DFT results

[r2SCAN] Hf6Si2B [P-62m]: reflectance at a wavelength of 450 nm = 50 %, reflectance at a wavelength of 550 nm = 58 %, reflectance at a wavelength of 633 nm = 57 %, reflectance at a wavelength of 650 nm = 56 %
[r2SCAN] Cr4ZnGeC2 [P-6m2]: C_abs/V of a small sphere in water (400–700 nm) = 15 μm²/μm³, C_abs/V of a small sphere in water (700–1350 nm) = 4.1 μm²/μm³
[r2SCAN] CeMg2TiN4 [Pmn21]: ΔE_f = -1.4 eV atom⁻¹
[r2SCAN+rVV10] Bi3SeBr7 [P3m1]: mean Bader charge on bismuth atoms = 1.41 e, mean Bader charge on selenium atoms = -0.65 e, mean Bader charge on bromine atoms = -0.51 e
[r2SCAN] CmAuAl4Ge2 [R-3m]: EFG tensor eigenvalue V_zz for Ge = -3.19 ×10²¹ V/m², Ge-site field-gradient asymmetry parameter = 0.00, unsigned quadrupole coupling constant (QCC) of Ge = 15.1 MHz, highest nuclear quadrupole resonance frequency of germanium = 2.52 MHz
[r2SCAN] BaCu2F8 [C2]: energy above the hull (EAH) = 77 meV/atom, energy of cohesion = 3.85 eV atom⁻¹, theoretical density = 4.05 g/cc
[r2SCAN] Ca2NiPd3Sb4 [P-4m2]: C_abs/V of a small sphere in water (400–700 nm) = 27 μm²/μm³, C_abs/V of a small sphere in water (700–1350 nm) = 6.8 μm²/μm³
[r2SCAN] BaLa2Ni [R-3m]: mean Bader charge on barium atoms = 0.24 e, mean Bader charge on lanthanum atoms = 0.71 e, mean Bader charge on nickel atoms = -1.65 e
[HSE06] NaCdP [Pnma]: calculated smallest direct gap = 0.86 eV, calculated SOC-corrected band gap = 0.86 eV
[HSE06] SnAsN [P21/c]: calculated band gap = 0.0 eV
[r2SCAN] perovskite EuRhO3: ΔE_f = -2.1 eV atom⁻¹
[r2SCAN] ScIr2Si [Cmcm]: electronic DOS at the Fermi energy = 0.64 per eV per atom
[r2SCAN] Mg3Ga4Al [Pmma]: energy width ΔE of the hyperbolic window = 0.00 eV, ⟨ε_2^inter⟩ (800–2500 nm) = 79
[r2SCAN+rVV10] C2H3N3O5SZn2 [Pnma]: O–H nearest-neighbor distance = 0.98 Å, C–H nearest-neighbor distance = 1.08 Å, C–N nearest-neighbor distance = 1.32 Å, O–S nearest-neighbor distance = 1.46 Å, Zn–O nearest-neighbor distance = 1.95 Å
[r2SCAN] Zr2TiZn5 [I4/mmm]: Re ε_r at 633 nm wavelength = -1.3, absorptive part ε_2 of the complex permittivity for 633 nm light = 22
[r2SCAN+U] lutetium cobaltite perovskite [Pnma]: ΔE_f = -2.6 eV atom⁻¹
[r2SCAN+rVV10] Rb2Tm2PuS6 [C2/m]: a-axis electron effective mass = 20 m_e, electron effective mass along b = 42 m_e
[r2SCAN] BaNiN3 [C2/m]: energy above the hull (EAH) = 55 meV/atom, energy of cohesion = 4.57 eV atom⁻¹, theoretical density = 4.12 g/cc
[r2SCAN] Hf3Rh4Si4 [Immm]: ρλ product along the least favorable axis = 29.7 ×10⁻¹⁶ Ω m²
[r2SCAN] Cu3In3Ta2S8 [C2]: electron effective mass along b = 1.4 m_e, m_e* at 8° from the (100) plane normal = 3.5 m_e, electron effective mass at 8° from the c axis = 8.1 m_e
[r2SCAN] BaPt2Sn [Pnma]: orbital-resolved DOS at E_F for Ba 5d (eV⁻¹ per Ba atom) = 0.41, orbital-resolved DOS at E_F for Pt 5d (eV⁻¹ per Pt atom) = 0.26, orbital-resolved DOS at E_F for Sn 5s (eV⁻¹ per Sn atom) = 0.067, orbital-resolved DOS at E_F for Sn 5p (eV⁻¹ per Sn atom) = 0.61
[HSE06] Cs3CaCu2F9 [P-3m1]: calculated band gap = 3.4 eV
[r2SCAN] Zr2Cu5Al [Pbam]: interband imaginary permittivity ε″ at 3 eV = 13, interband imaginary permittivity ε″ at 5 eV = 7.8
[r2SCAN+U] RbMnP3O9 [R3]: P–O nearest-neighbor distance = 1.49 Å, Mn–O nearest-neighbor distance = 2.16 Å, Rb–O nearest-neighbor distance = 2.90 Å
[r2SCAN] La3Ga4Al2 [C2/m]: ⟨ε_2^inter⟩ (800–2500 nm) = 16
[r2SCAN+U] Ag2FeTeO6 [P21/c]: electronic DOS at the Fermi energy = 0.15 per eV per atom
[r2SCAN+U+rVV10] CrBr2·2H2O [C2/m]: average Bader volume of Cr = 11.5 Å³, average Bader volume of O = 17.5 Å³, average Bader volume of H = 2.1 Å³, average Bader volume of Br = 35.3 Å³
[r2SCAN+rVV10] C6H24Cl6N3Sb [P-1]: energy above the hull (EAH) = 38 meV/atom, energy of cohesion = 3.67 eV atom⁻¹, theoretical density = 1.76 g/cc, E_form (SOC) = -0.485 eV atom⁻¹
[r2SCAN] Y8RhGa2 [C2/m]: L* value = 77, a* = 0.00, b* (CIELAB color) = 6, C* (CIELAB color) = 6
[r2SCAN] GaIrSe3 [Pnma]: hole effective mass along the c axis = 0.67 m_e, hole effective mass along the a axis = 1.2 m_e, m_h* along b = 1.7 m_e
[r2SCAN] LiPbInO4 [Imma]: DOS effective mass m_d* of the conduction band = 0.34 m_e, N_C (300 K) = 5e+18 cm⁻³, ΔE to next CB = 1.81 eV, m_h* = 2.4 m_e, valence-band density-of-states effective mass = 5.2 m_e, effective density of states at the valence band edge at 300 K = 3e+20 cm⁻³
[r2SCAN] WFe5 [F-43m]: magnitude of m_s(W) with SOC = 0.73 Bohr magnetons, total spin magnetic moment with spin-orbit coupling = 11.54 μB per formula unit